Calculated properties

| crystal | symmetry | case | functional | remark | result |
|---|---|---|---|---|---|
| WMoS<sub>3</sub>Te | P3m1 | biaxially strained by -0.8% in the (0001) plane | PBE+D3(BJ) | - | unit cell dimension a 3.207 Å; c 25.17 Å; mass per unit volume 7.462 g/cc; average nearest-neighbor distance ⟨d<sub>NN</sub>⟩ 2.457 Å; distance from sulfur to the closest atom in its first coordination shell 2.393 Å; maximum first-shell bond length around sulfur 2.419 Å |
| ordered HgS<sub>0.5</sub>Se<sub>0.5</sub> | P3m1 | - | PBEsol | - | lowest optical phonon frequency at Γ (imaginary shown as negative) 21.55 cm-1 |
| scandium yttrium indium oxide (Sc<sub>2</sub>Y<sub>3</sub>In<sub>3</sub>O<sub>12</sub>) | R3 | - | MACE-MPA-0 (machine-learned potential) | without LO-TO splitting | top zone-centre optical mode 619 cm-1 |
| Sc<sub>3</sub>NO<sub>3</sub> | R-3m | - | MACE-MPA-0 (machine-learned potential) | - | bulk elastic modulus 155 GPa |
| beryllium magnesium oxide (Be<sub>3</sub>MgO<sub>4</sub>) | Pm | - | PBEsol | - | m<sub>e</sub>* 0.49 m_0 |
| B<sub>2</sub>NAs | P-6m2 | - | GFN1-xTB (tight binding) | doubtful: it relaxed to a cell whose proportions differ from the given one's by over 8% | average volume per atom 12.3 Å^3/atom |
| gallium arsenide (GaAs) | - | uniaxially strained by +4.5% along [110] | PBE | - | lowest optical phonon frequency at Γ (imaginary shown as negative) 233.6 cm-1 |
| Ru-Ni compound Ru<sub>3</sub>Ni | Cmc2<sub>1</sub> | uniaxially strained by -2% along [001] | PBE | - | near-Fermi-level density of states (DOS, window half-width ≈ 0.2 eV) 1.068 states/eV per atom; strain energy 6.672 meV atom⁻¹; uniaxial stress (+ tensile, − compressive) -8.420 GPa |